First-principles data

| Crystal | Symmetry | Theory | Calculated minimum vertical gap between the valence and conduction bands [eV] |
|---|---|---|---|
| SbPO2F4 | P21, #4 | r2SCAN+D4 | 5.67 |